First-principles data

At the HSE06 on r2SCAN geometries level, an O atom (bonded to 3 Zn; 2.83 Å from the defect) at interstitial H (charge -1; as a hydroxyl; nearest metals Zn at 2.4 Å, Zn at 2.4 Å, In at 2.6 Å, Zn at 2.7 Å and In at 2.9 Å) in a-In-Zn-O (cation ratio In:Zn = 1:5) (remark: such values missed their lab check; a learned potential made the glass; it may ionize in a larger cell; metals trap two of the electrons, and in HSE06 such forms are almost never as stable as charge +1) shows an oxygen-17 quadrupolar coupling C_Q of 4.24 MHz.